Fe₅Rh [#164]
functional: MS0
density of states within about 0.4 eV of the Fermi level: 0.701 states/eV per atom
spin polarisation near the Fermi level: 3.49 %
largest spin moment on one atom: 2.778 μB

RhPd₃Te₆ [#146]
functional: PBEsol
remark: doubtful
density of states within about 0.4 eV of the Fermi level: 0.482 states/eV per atom